Within PBE0-D3(BJ), the gas-phase reaction Sb(OiPr)3 → Sb(OiPr)2 + OiPr is found to have a d(Sb-O) to the leaving ligand in the reactant of 1.959 Å, a summed Wiberg-Mayer bond order to the departing ligand of 0.72, a reciprocal of the compliance constant of the bond that breaks of 301 N/m, a net Bader charge on the leaving group in the reactant of -0.64 e and a vertical bond dissociation energy, electronic energy only of 333 kJ mol⁻¹.
the gas-phase reaction Sb(OSiMe3)3 → Sb(OSiMe3)2 + OSiMe3 was studied in PBE0-D3(BJ), where its d(Sb-O) to the leaving ligand in the reactant equals 1.942 Å, its summed Wiberg-Mayer bond order to the departing ligand equals 0.72, its reciprocal of the compliance constant of the bond that breaks equals 310 N/m, its net Bader charge on the leaving group in the reactant equals -0.66 e and its vertical bond dissociation energy, electronic energy only equals 404 kJ mol⁻¹.
Within PBE0-D3(BJ), the gas-phase reaction SbMe2(OMe) → SbMe2 + OMe is found to have a d(Sb-O) to the leaving ligand in the reactant of 1.979 Å, a summed Wiberg-Mayer bond order to the departing ligand of 0.73, a reciprocal of the compliance constant of the bond that breaks of 294 N/m, a net Bader charge on the leaving group in the reactant of -0.65 e and a vertical bond dissociation energy, electronic energy only of 292 kJ mol⁻¹.
Within PBE0-D3(BJ), the gas-phase reaction SbCl2(OH) → SbCl2 + OH is found to have a d(Sb-O) to the leaving ligand in the reactant of 1.932 Å, a summed Wiberg-Mayer bond order to the departing ligand of 0.81, a reciprocal of the compliance constant of the bond that breaks of 348 N/m, a net Bader charge on the leaving group in the reactant of -0.60 e and a vertical bond dissociation energy, electronic energy only of 355 kJ mol⁻¹.